First-principles data

Q: What does r2SCAN meta-GGA give for rutile TiO2 [P42/mnm]?
A: The highest Γ-point phonon frequency of the simulation cell is 811.6 cm⁻¹.